BaSrYSbO6 (F-43m) was studied in HSE, where its calculated lowest direct bandgap equals 5.71 eV.